Calculated properties

Na2Al2Se3S (space group P1, No. 1) was studied in PBEsol, where its εs equals 10.
Within RS-DDH, TiSi5C6 (space group P3m1, No. 156) is found to have a computed energy band gap of 1.6 eV.
Within PBEsol, FrNaCuPo2 (space group I-4m2, No. 119) (remark: without LO-TO splitting) is found to have a highest Γ-point phonon frequency of 220 cm-1.
Within r2SCAN, MgB2GeO6 (space group R-3, No. 148) is found to have an a of 4.576 Å, a unit-cell edge length c of 14.37 Å, a density of 4.102 g cm⁻³ and a ⟨dNN⟩ of 1.503 Å.